1. β-GaCo, W substitutional on Ga (WGa), sublattice concentration 1/16: MS-PBEl (remark: doubtful: it includes the strain energy of another functional's geometry) substitution energy 0.37 eV